[transition-state theory on HSE06-D3(BJ)//r2SCAN+rVV10 with a ωB97M-V cluster correction] amorphous SiO2 with a surface OH density of 4.1 nm⁻², etch step (*O)2Si(OH)2 + H2O(g) + H2O(g) → (*O)Si(OH)3 + *OH + H2O(g) (H2O breaking the Si-O back bond, with a second H2O as the proton's relay; once the site has reacted with 1 H2O), scission of the 1.63 Å bond at the Si with starting Si-O bonds of 1.62, 1.63, 1.63 and 1.64 Å, in-plane cell area 1.45 nm² (remark: r2SCAN+rVV10 missed its lab check on barriers; a higher saddle may lie on the way; one patch of a glass that a learned potential made; one site of one small amorphous model; the surface is metastable, as it has a lower form): log10 of the rate constant in s⁻¹ for reaction from the adsorbed state at 25 °C = -10.8, log10 of the rate constant in s⁻¹ for reaction from the adsorbed state at 250 °C = -1.6, log10 of the rate constant in s⁻¹ for reaction from the adsorbed state at 600 °C = 3.2
[r2SCAN ΔSCF on r2SCAN+rVV10 geometries] clean Rh(111), surface Rh atom (bonded to 9 Rh, and to Br of the adsorbate; level with the adsorbate-free surface's top heavy atom; one of 8 alike) beside reacted SiBr4 (split into BrSi (on Rh) and 3 × Br (on Rh)), coverage 1.01 × 10¹⁴ cm⁻² (remark: its lab check passed, but had no case like this; other products may be lower): EB(Rh 3d5/2) (EF = 0, calibrated to one experimental line) = 306.88 eV, binding energy offset of the rhodium 3d5/2 photoemission peak from the substrate's own peak = -0.34 eV, Rh 3d5/2 XPS shift due to initial-state effects, measured from the substrate's own peak = -0.41 eV, final-state (screening) contribution to the Rh 3d5/2 binding energy shift from the substrate line = 0.07 eV
[harmonic transition-state theory on rev-vdW-DF2] reaction Ni(iPr-amd)* → Ni* + iPr-amd* on Al/Ni-terminated NiAl(110), iPr-amd: N,N'-diisopropylacetamidinate (remark: this method missed its lab check on barriers): 200 °C forward rate constant, log10(k/s⁻¹) = 2.5, 300 °C forward rate constant, log10(k/s⁻¹) = 4.2, 400 °C forward rate constant, log10(k/s⁻¹) = 5.4, log10 of the reverse rate constant in s⁻¹ at 300 °C, per site at unit coverages = 6.5
[r2SCAN-D4//ωB97X-D3(BJ)] the gas-phase dissociative electron attachment e⁻ + Si(vinyl)F2 → Si(vinyl)F⁻ + F (remark: not checked against measurements): thermodynamic threshold energy at 0 K = 4.30 eV
[PBEsol] polar orthorhombic (Pca21) HfO2 with Y on 12.5% of the cation sites and compensating vacancies on 3.12% of the O sites, (111) film, +2% biaxial strain, Hf28Y4O62 SQS cell, single domain, axis 1 = long axis, axis 3 ∥ P (fluorite reference) (remark: not checked against measurements): elastic modulus C11 = 260 GPa, elastic modulus C22 = 353 GPa, elastic modulus C33 = 360 GPa, elastic modulus C23 = 115 GPa, elastic modulus C13 = 79 GPa, elastic modulus C12 = 106 GPa
[a collision-limit estimate on ωB97M-V//PBE0-D3(BJ)] gas-phase reaction BH3(NHMe2) → BH3 + HNMe2 (remark: not checked against measurements): common logarithm of an upper bound on the high-pressure-limit rate constant in s⁻¹ at 200 °C = 1.4, common logarithm of an upper bound on the high-pressure-limit rate constant in s⁻¹ at 300 °C = 4.3, common logarithm of an upper bound on the high-pressure-limit rate constant in s⁻¹ at 400 °C = 6.3
[DLPNO-CCSD(T)/CBS//B3LYP-D4 plus ωB97M-V/SMD solvation] Si–Ge bond cleavage in Si(GeH3)(OH)2-GeH3 (a cluster model of SiGe) by HF in aqueous solution, plus 3 explicit H2O, etchant conc. 1 M, proceeding associatively (remark: this method missed its lab check; the change with temperature is unreliable; ωB97M-V's barriers for Ge and SiGe are far above those from measured etch rates): per-bond log10 TST rate (rate in s⁻¹) for 1 M etchant at T = 80 °C = 1.0
[PBEsol (partly with r2SCAN force constants) + T-matrix and Boltzmann transport] silicon-I, interstitial Li atom, charge state +1, free-carrier scattering neglected (remark: the same calculation in r2SCAN missed its lab check on dopants that give free carriers): κ_lat(300 K) at a defect concentration of 1×10¹⁷ cm⁻³ = 131 W m-1 K-1, kL (300 K, defect conc. 1e18 cm⁻³) = 131 W m-1 K-1, κph (T = 300 K, n_def = 1 × 10¹⁹ cm⁻³) = 129 W m-1 K-1, 300 K lattice thermal conductivity at a defect density of 1E20 cm-3 = 112 W m-1 K-1, phonon thermal conductivity at 300 K and a defect density of 1 × 10²¹ cm⁻³ = 73.7 W m-1 K-1
[HSE06] zinc-blende indium phosphide in #216, interstitial Al atom, in the lowest-energy configuration along its migration path (remark: the same calculation in r2SCAN missed its lab check): ΔV_rel (q = +3, EF = EV) = 24.0 Å3, charge-state +3 relaxation volume, Fermi level pinned to the conduction band edge = 66.5 Å3
[ωB97X-D3(BJ)] the transition state of the gas-phase reaction Al(CH3)3 + Si(OH)(NH2)3 → Al(OSi(NH2)3)(CH3)2 + CH4, singlet path; second reactant: a molecular model of a silanol on nitride; surface modeled: silicon nitride: r_Al–C (breaking bond) = 2.12 Å, Al–C Mayer BO (bond being broken) = 0.69, r_H–O (breaking bond) = 1.16 Å, H–O Mayer BO (bond being broken) = 0.47, Al···O separation in the nascent bond = 1.88 Å, Mayer bond order of the forming Al-O bond = 0.59
[PBE0-D3(BJ)//ωB97X-D3(BJ)] gas-phase dissociative electron attachment e⁻ + AuMe(C2H4) → AuMe⁻ + C2H4 (remark: not checked against measurements): thermodynamic threshold energy at 0 K = 0.64 eV
[r²SCAN] layered hexagonal phase of Al0.67Sc0.33N with a gallium cation fraction of 8.33%, constrained to stay flat, εxx = εyy = -2% referred to the wurtzite phase's (0001) plane, one SQS realization, Al28Sc16Ga4N48 (remark: not checked against measurements): energy above the wurtzite film = 401.4 meV per formula unit
[B2GP-PLYP-D3(BJ)//ωB97X-D3(BJ)] gas-phase dissociative electron attachment e⁻ + CHCl=CHCl → CHClCH + Cl⁻, parent molecule: (Z)-1,2-dichloroethylene (remark: not checked against measurements): thermodynamic threshold energy at 0 K = 0.46 eV
[CCSD(T)//ωB97X-D3(BJ)] O atom loss from gaseous TaOF2 to form TaF2 (remark: not checked against measurements; a ground state's spin is unsure): bond dissociation energy D_0 = 8.02 eV
[harmonic transition-state theory on rev-vdW-DF2] reaction CH* → C* + H* on Si-terminated HfSi(210) (axes b < c < a) (remark: this method missed its lab check on barriers): 200 °C forward rate constant, log10(k/s⁻¹) = -3.8, 300 °C forward rate constant, log10(k/s⁻¹) = -0.9, 400 °C forward rate constant, log10(k/s⁻¹) = 1.2
[rev-vdW-DF2 with HSE06 band edges] cubic diamond (carbon), Mg substitutional, each chemical potential set to the energy per atom of the pure element (remark: not converged with the cell's size; not checked against measurements): formation energy ΔEf with the Fermi level at the center of the bandgap = 10.76 eV, equilibrium charge state for a mid-gap Fermi level = -1 e
[transition-state theory on optB88-vdW//r2SCAN+rVV10] bare Ru(0001), reaction Hf(NMe2)4 → Hf(NMe2)3* + NMe2* (Hf(NMe2)4 = tetrakis(dimethylamido)hafnium) at a full inhibitor layer of butanal (bound by butanal → C4H7O* + ½ H2; 3.8 per nm²), 1.57 nm² cell, gas at 10 Pa (remark: not checked against measurements; the inhibitors move aside, over an unknown barrier; the product can fall back, so it assumes a further step that takes 1 s; with estimated vibrations): log₁₀ of the net reaction rate per surface site (s⁻¹) at 150 °C, side reactions ignored = -30.1, log₁₀ of the net reaction rate per surface site (s⁻¹) at 250 °C, side reactions ignored = -28.2, log₁₀ of the net reaction rate per surface site (s⁻¹) at 350 °C, side reactions ignored = -26.8
[r²SCAN] amorphous indium gallium zinc oxide with an atomic ratio of In:Ga:Zn = 2:1:2, Zn atom (bonded to 4 O; to 5 O without the defect; 2.74 Å from the defect) at interstitial H (charge -1; as a hydroxyl; nearest metals Zn at 2.4 Å, In at 2.5 Å, Zn at 2.7 Å, Zn at 2.7 Å and In at 2.9 Å) (remark: such values missed their lab check; a learned potential made the glass; metals trap two of the electrons, and in HSE06 such forms are almost never as stable as charge +1; includes a lasting rearrangement of the glass): ⁶⁷Zn NQCC (C_Q) = 24.0 MHz, ηQ = 0.80
[HSE06] SiO2/Si0.75Ge0.25(001) strained to Si, Si dangling bond (backed by two Si and one Ge, a centre of the Pb family) near the interface, 0.9 Å into the Si0.75Ge0.25 from interface 1, total charge 0, reaction: Si-H + HF → Si-F + H2 (remark: one path at one site in one model; the products have a lower arrangement; not checked against measurements): final-state energy relative to the isolated neutral passivated site and gas-phase HF = -0.50 eV
[HSE06 on r2SCAN geometries] low-density a-InGaZnO4 (ρ = 5.24 g/cm³), Zn atom (bonded to 4 O; 3.76 Å from the defect) at interstitial H (charge +1; as a hydroxyl; nearest metals Ga at 2.3 Å, Zn at 2.6 Å, Zn at 2.8 Å, Ga at 3.3 Å and In at 3.5 Å) (remark: such values missed their lab check; a learned potential made the glass): ⁶⁷Zn NQCC (C_Q) = -21.4 MHz
[r²SCAN] amorphous gallium-zinc oxide (1:2 Ga:Zn), Ga atom (neighbours O at 1.81, 1.84, 1.90 and 1.95 Å; nearest metal Zn at 2.79 Å; 4.5 Å from the defect) at an O vacancy holding one H (charge 0; as H on metal; the missing O was bonded to 1 Ga and 3 Zn; nearest metals Ga at 1.8 Å, Zn at 2.1 Å, Zn at 2.2 Å, Zn at 3.0 Å and Ga at 3.3 Å) (remark: a learned potential made the glass; this form is never the stable one in HSE06): s-like net spin within the atom's PAW radius = 0.002 electrons, np↑ − np↓ within the atomic PAW sphere = 0.002 electrons, d-orbital spin population in the atom's PAW sphere = 0.001 electrons
[rev-vdW-DF2//r2SCAN+rVV10] otherwise adsorbate-free Ge(001)-(2×1), reaction BH* → B* + H* (decomposition of an adsorbed fragment; the group's H moves to a surface Ge atom that is two bonds from its site) bridging the two atoms of one dimer (Ge and Ge), surface supercell of 2.56 nm² (remark: r2SCAN+rVV10 missed its lab check on barriers): activation energy = 1.64 eV, reverse barrier = 1.37 eV
[HSE06] zinc-blende ZnS, migration of the H interstitial, path: the lowest for long-range travel, charge -1 (remark: not checked against measurements): E_mig = 1.09 eV, activation volume for migration (positive when the barrier increases with pressure) = 0.3 Å3, dE_m/dε for in-plane biaxial strain, (001) plane (ε > 0 in tension, min. over orientations) = -77 meV/%, dE_m/dε for in-plane biaxial strain, (001) plane (ε > 0 in tension, max. over orientations) = 37 meV/%, smallest signed change in migration barrier per unit tensile strain over all orientations, uniaxial stress along [110] = -108 meV/%, maximum strain derivative of the migration barrier over orientations, uniaxial stress along [110] (tensile strain positive) = 30 meV/%
[HSE06 on r2SCAN geometries] amorphous Ga2O3, Ga atom (bonded to 4 O; 1.57 Å from the defect) at an O vacancy holding one H (charge -1; as H on metal; the missing O was bonded to 3 Ga; nearest metals Ga at 1.3 Å, Ga at 1.6 Å, Ga at 2.6 Å, Ga at 3.5 Å and Ga at 3.5 Å) (remark: such values missed their lab check; a learned potential made the glass; metals trap two of the electrons, and in HSE06 such forms are almost never as stable as charge +1): ⁷¹Ga quadrupolar coupling constant C_Q = 23.0 MHz
[ωB97M-V//ωB97X-D3(BJ)] the gas-phase dissociative ionization e⁻ + OsO3F → OsO3⁺ + F + 2 e⁻ (remark: not checked against measurements): thermodynamic threshold energy at 0 K = 13.95 eV
[HISS] Si DB with three Si nearest neighbours near the interface of Si(001)/SiO2/HfO2, 0.4 Å into the Si from interface 1, the upper (001) face of Si against SiO2, total charge +1, reaction: Si-H → bare Si + H in a nearby bond (remark: one path at one site in one model; the products have a lower arrangement; the same calculation in HSE06 missed its lab check): reverse barrier = 0.80 eV
[r2SCAN+rVV10] initially bare TiN(100), after replacing 11.2 N per nm² by O, reaction N(surface) + 1/2 O2(g) → O(surface) + 1/2 N2(g), 0.71 nm² cell (remark: not checked against measurements; the slab may be too thin): average reaction energy from zero to this coverage = -1.67 eV
[r2SCAN-D4//ωB97X-D3(BJ)] gas-phase dissociation BMe2(OAc) → BMe(OAc) + CH3 (remark: not checked against measurements): bond dissociation energy D_0 = 3.22 eV
[ωB97M-V/SMD//B3LYP-D4 with no outer waters] Ce(NH2OH)(H2O)7³⁺ (aq), dodecahedral, doublet, ligand bound by 1 O on N, protonated at amine N; ligand, in any protonation state: hydroxylamine: HOMO energy = -9.108 eV, LUMO eigenvalue (state may have diffuse character) = 0.178 eV, Gibbs energy of solvation in a continuum solvent = -1795.2 kJ/mol, dipole moment relative to the centre of mass = 12.12 D
[r2SCAN-D4/SMD//B3LYP-D4] aqueous cleavage of the Si-N bond of Si(OH)3-NH2 (a cluster model of silicon nitride) by water (helped by NH4⁺), plus 3 explicit H2O, etchant conc. 1 M, proceeding associatively (remark: this method missed its lab check): product-complex free energy at 25 °C, referenced to the free reactants = -44.9 kJ/mol
[RPBE on r2SCAN+rVV10 geometries] shorted PbTiO3-based FeCAP (P4mm phase, (001) orientation) with Pt(001) electrodes, 17 cation planes thick, ending in TiO2, fcc Pt strained to fit the film, abrupt single-domain model, with Hf in place of all the outermost cations at its top interface, polarized toward the top interface (remark: not checked against measurements): out-of-plane electric field Ez inside the film (negative if antiparallel to P) = 1.6 MV/cm
[ωB97M-V//ωB97X-D3(BJ)] formation of the MoO2(NH2)⁺/Cl⁻ ion pair in electron collisions with free MoO2Cl(NH2) molecules (remark: not checked against measurements): thermodynamic threshold energy at 0 K = 9.22 eV